Computed values

According to DFT (LDA), a film, in (001) orientation, of SrMgZn (about 8 Å thick, orientation given in the ordered crystal's axes, with calcium in place of the outermost strontium) has a calculated bandgap energy of 0.00 eV.